formula, system, functional, remark, thermochemical threshold energy at 0 K [eV]
gas-phase dissociative electron attachment e⁻ + AlMe2(dmae) → AlMe2⁻ + dmae, dmae: 2-dimethylaminoethoxo, r²SCAN-D4//ωB97X-D3(BJ), not checked against measurements, 4.70
gas-phase dissociative ionization e⁻ + Mo(CO)5(PMe3) → Mo(CO)4(PMe3)⁺ + CO + 2 e⁻, -, B2GP-PLYP-D3(BJ)//ωB97X-D3(BJ), not checked against measurements, 9.27